[r²SCAN-D4//ωB97X-D3(BJ)] gaseous OsS3⁻, doublet, anion of: osmium trisulfide: E_elec(S = 3/2) − E_elec(S = 1/2) = 0.57 eV
[r2SCAN meta-GGA] non-crystalline In–Ga–Zn oxide with [In]:[Ga]:[Zn] = 1:1:2, H atom (neighbours Zn at 1.67 Å (which has 3 O), Zn at 1.68 Å (4 O); nearest O at 2.91 and 2.95 Å) at an O vacancy holding one H (charge 0; as H on metal; the missing O was bonded to 1 In and 2 Zn; nearest metals Zn at 1.8 Å, Zn at 2.2 Å, Zn at 2.8 Å, In at 3.0 Å and Zn at 3.3 Å) (remark: a learned potential made the glass; it may ionize in a larger cell; this form is never the stable one in HSE06): site-projected s spin magnetisation (PAW sphere) = 0.008 electrons
[r²SCAN + Boltzmann transport with a constant mean free path] tetragonal BaPtSi3 [#107], geometry optimized at the r²SCAN level (remark: this method missed its lab check): initial slope dρ_H/dB of the ordinary Hall resistivity for B ∥ a at 295 K (negative if electron-like) = 0.937 ×10⁻¹⁰ m³/C, normal Hall coefficient at 295 K in a weak magnetic field parallel to c (negative for n-type conduction) = 3.52 ×10⁻¹⁰ m³/C, direction-averaged ordinary low-field Hall coefficient RH at 295 K (negative for electrons) = 1.80 ×10⁻¹⁰ m³/C
[RPBE on rescaled r²SCAN geometries] cubic Al3Sc [#221], suspended (111)-oriented film, 1.89 nm in thickness,, 8 layers of atoms, upper face decorated with ordered nitrogen adatoms (3.5 nm⁻²), J ∥ [10-1], T = 300 K (remark: not checked against measurements): conductance per unit width in the ballistic limit (Fermi energy shifted by -0.2 eV) = 10.0 G₀/nm, conductance per unit width in the ballistic limit (Fermi energy shifted by -0.1 eV) = 9.04 G₀/nm, conductance per unit width in the ballistic limit (Fermi energy shifted by +0.1 eV) = 7.60 G₀/nm, conductance per unit width in the ballistic limit (Fermi energy shifted by +0.2 eV) = 7.97 G₀/nm
[r²SCAN+rVV10] HfO2, tetragonal, S.G. P42/nmc, pinned to the (001) surface mesh of the polar phase at -2% biaxial strain, own lowest-energy film orientation (remark: this method missed its lab check): total energy difference with respect to the Pca2_1 ferroelectric film = 74.9 meV per formula unit
[r²SCAN-D4/SMD//B3LYP-D4] Si–Si bond cleavage by aqueous HF2⁻ at the (111)-like Si(OH)-Si corner site of the H-terminated Si10 cage cluster, associative attack at 1 molar etchant, with 3 more water molecules included explicitly (remark: this method missed its lab check): free energy of the pre-reaction complex with respect to the isolated reactants at 25 °C = 10.8 kJ mol⁻¹, free energy of the Si–F bond-forming transition state TS1 relative to the isolated reactants at 25 °C = 50.3 kJ mol⁻¹, relative free energy ΔG of the adduct IM1 at 25 °C (separated reactants taken as zero) = 38.6 kJ mol⁻¹, ΔG(IM2) relative to isolated reactants (bond cleaved, new group on central atom, T = 25 °C) = 48.4 kJ mol⁻¹, free energy of the third transition state (2 hydrogen transfers) relative to the isolated reactants at 25 °C = 61.4 kJ mol⁻¹, Gibbs energy ΔG of the post-reactive complex relative to the reactants at infinite separation (25 °C) = -52.7 kJ mol⁻¹
[rev-vdW-DF2//r²SCAN+rVV10] pristine Ru(0001), reaction Ru(EtCp)(dmpd) → C14H19Ru* + H* (by C-H scission; Ru(EtCp)(dmpd) = (2,4-dimethylpentadienyl)(ethylcyclopentadienyl)ruthenium) at a full inhibitor layer of butanethiol (bound by BuSH → C4H9S* + ½ H2; 5.7 per nm²), 1.57 nm² surface unit cell (remark: not checked against measurements; a surface atom is drawn up, over an unknown barrier; from a constrained structure, not a true saddle): transition-state energy referenced to the reactants at infinite separation = 5.07 eV, transition-state energy relative to the adsorbed state = 5.51 eV, inhibitor-induced shift in transition-state energy (inhibited minus uninhibited surface, each at its best site) = 6.23 eV
[DFT (PBEsol)] one adsorbed Pd atom on an W(211) substrate: minimum adatom–W distance at the TS of the lowest-barrier hop = 2.61 Å, height h at the TS of the most favorable hop, above the top atom of the clean surface = 1.37 Å, Bader charge at the saddle point of the lowest-barrier hop = -0.49 e, unsigned Hirshfeld spin moment of the adatom in the transition state for the easiest hop = 0.00 μ_B
[HSE06 hybrid DFT] interstitial H in a stack of monoclinic HfO2(001) sandwiched between TaN(001) electrodes, in the electrode, 3.3 Å from interface 1, 7.5×10¹³ cm⁻² (remark: one site in one model; includes a wider rearrangement of the stack; not checked against measurements): E_f(EF,electrode) relative to molecular H2 = 0.75 eV
[ωB97M-V/SMD//B3LYP-D4 with no outer waters] [La(C4H4O6)(H2O)7]⁺(aq), capped square antiprismatic, singlet, ligand bound by 2 carboxyl O, protonated at alcohol O ×2; ligand, in any protonation state: L-tartrate: lowest La–O(carboxyl) Wiberg bond index = 0.28, highest La–O(carboxyl) Wiberg bond order = 0.33, La–Ow Wiberg bond index (min) = 0.22, maximum lanthanum–water bond order (Wiberg) = 0.25
[DFT (PBEsol)] tetragonal La2IrIn8 [#123], geometry optimized at the r²SCAN level: ρλ along the a axis at constant λ = 14.4 ×10⁻¹⁶ Ω m², ρ₀λ product along c (constant mean free path approximation) = 35.3 ×10⁻¹⁶ Ω m², ρλ product (constant mean free path, from the direction-averaged conductivity) = 17.9 ×10⁻¹⁶ Ω m²
[transition-state theory on r²SCAN+rVV10] amorphous SiO2 with 4.1 OH per nm², reaction O-H* + MoO2Cl2 → O-MoO2Cl* + HCl at a full inhibitor layer of acetic acid (bound by AcOH + OH* → C2H3O2* + H2O; 3.4 per nm²), 1.45 nm² cell, gas at 10 Pa (remark: not checked against measurements; one patch of a glass that a learned potential made; the slab has a lower form; with estimated vibrations): Arrhenius activation energy at 400 °C, relative to the adsorbed state = 1.36 eV, log10(A / s⁻¹) for the reaction from the adsorbed state at 400 °C = 13.2, log10 of the forward rate constant from the adsorbed state (s⁻¹) at 400 °C = 3.0, log10(k_−1/s⁻¹) for the reverse step at 400 °C = 8.3, −kB d ln k_des/d(1/T) of the gaseous product at 400 °C = 0.36 eV, log10(ν_des / s⁻¹) of the gaseous product at 400 °C = 15.6
[r²SCAN ΔSCF on r²SCAN+rVV10 geometries] hydroxylated α-Al2O3(0001), with 15.3 bridging OH per nm², Al atom (in C2H6Al; bonded to 2 C, and to 2 O of the surface) of the adsorbed product of the step O-SiMe3* + Al2Me6 → O-Al2Me5* + SiMe4 (earlier: SiMe3(NMe2) binds at O-H and loses NMe2 as HNMe2), coverage 0.73 per nm² (remark: its lab check passed, but had no case like this; the product may have lower forms): Al 2p3/2 core-level shift with respect to the substrate line = -0.12 eV, initial-state term of ΔEB(Al 2p3/2) relative to the substrate line = -0.19 eV, relaxation contribution to the Al 2p3/2 chemical shift with respect to the substrate peak = 0.07 eV
[rev-vdW-DF2 on r²SCAN+rVV10 geometries] one Ti atom on suspended single-layer 1H-MoS2 with a vacancy cluster of one Mo plus its six nearest-neighbour S atoms (remark: the same calculation in r2SCAN+rVV10 missed its lab check; the empty opening is metastable): depth of the deepest binding site below the free-atom energy (positive if bound) = 7.45 eV, energy change from an adatom on the pristine sheet to the most stable site = -4.73 eV
[ωB97M-V//ωB97X-D3(BJ)] gas-phase oxygen transfer Ir(acac)(CO)2 + N2O → IrO(acac)(CO)2 + N2, acac: acetylacetonate (remark: this method missed its lab check on activation energies): ΔHTS (298 K, singlet, step 2 of 2, vs. separated reactants) = 178.6 kJ mol⁻¹
[optB88-vdW//rev-vdW-DF2] surface step CH3NC(CH3)NCH(ads) → CH3NC(CH3)N(ads) + CH(ads) on CsCl-structured RuSi(110) with mixed Ru/Si termination (remark: the same calculation in rev-vdW-DF2 missed its lab check): activation energy from the adsorbed reactant = 0.92 eV
[transition-state theory on CCSD(T)//PBE0-D3(BJ)] gas-phase reaction Mg(OEt)2 + NH3 → Mg(NH2)(OEt) + EtOH (remark: not checked against measurements; the saddle lies below the separated products; the reactants first form a complex; the barrier from the reactants' complex may be much higher): log10 of the rate per molecule in s⁻¹ at a co-reactant partial pressure of 100 Pa and 200 °C = 1.8, log10 of the rate per molecule in s⁻¹ at a co-reactant partial pressure of 100 Pa and 300 °C = 3.0, log10 of the rate per molecule in s⁻¹ at a co-reactant partial pressure of 100 Pa and 400 °C = 3.9
[r2SCAN meta-GGA] glassy Ta75Si25, equal spin-up and spin-down densities imposed (remark: not checked against measurements; a learned potential made the glass): mass density, ρ = 13.92 g cm⁻³, density of states at the Fermi level = 0.59 states/(eV atom)
[ωB97X-V] saddle point for the gas-phase WOCl4 + Zn(C2H5)2 → WO(C2H5)Cl3 + Zn(C2H5)Cl ligand-exchange reaction, on the singlet potential energy surface: length of the forming Zn–Cl bond = 2.45 Å, BO_Mayer(Zn–Cl) of the forming bond = 0.38
[r²SCAN with HSE06 band edges] cubic diamond (C), Li_i (remark: the carriers may be the host's own; a lower state may be missing; such peaks were too low in GaN): peak emission energy Eem for hole capture at charge 0 (if radiative) = 3.35 eV
[HSE06 on r²SCAN+rVV10 geometries] free-standing α-PbO2-type (Pbcn) TiO2(001) slab with 6 cation layers, Miller indices referred to a 4.5 × 5.5 × 4.9 Å cell, clean surface (remark: not checked against measurements; the k-mesh can miss a band edge): mean electron affinity χ of the two faces, referenced to the bulk conduction band minimum = 3.94 eV
[rev-vdW-DF2 with spin-orbit coupling] bilayer of α-In2Se3-type Ga2Se3 (fourfold side down) on α-In2Se3-type Ga2Se3 (fourfold side up) in AcBbA BaAcB stacking, registry given bottom first, anions in caps (remark: not checked against measurements): valence band edge position EV relative to E_vac above the slab (at 0.29 of the path from Γ to M) = -6.160 eV, VBM weight on layer 1 from the bottom = 50 %, VBM weight on layer 2 from the bottom = 50 %, conduction band minimum at Γ relative to the top vacuum level = -5.462 eV, proportion of the conduction-band-edge state localised in layer 1 from the bottom = 50 %, proportion of the conduction-band-edge state localised in layer 2 from the bottom = 50 %
[r2SCAN meta-GGA] amorphous In-Ga-Zn oxide (In:Ga:Zn = 3:1:2), O atom (bonded to 1 In and 3 Zn; 3.04 Å from the defect) at an O vacancy holding one H (charge +1; as H on metal; the missing O was bonded to 1 In, 1 Ga and 2 Zn; nearest metals Ga at 1.7 Å, In at 2.2 Å, Zn at 2.9 Å, Zn at 3.0 Å and Zn at 3.0 Å) (remark: not checked against measurements; a learned potential made the glass; includes a lasting rearrangement of the glass; without the cell's charged background, about 0.2 eV higher per unit of positive charge; with the core hole its sign may differ): initial-state O 1s core-level binding energy shift relative to the O average in the defect-free film = 0.35 eV, initial-state chemical shift of the O 1s XPS binding energy from the same atom's defect-free value = 0.18 eV
[r²SCAN+rVV10//rev-vdW-DF2] reaction CH2CCHC(CH2)O* + O* → CH2C(O)CHCCH* + OH* on the Mo(110) surface (remark: the same calculation in rev-vdW-DF2 missed its lab check; a lower minimum lies just before the saddle): E_act vs. separately adsorbed reactants = 1.18 eV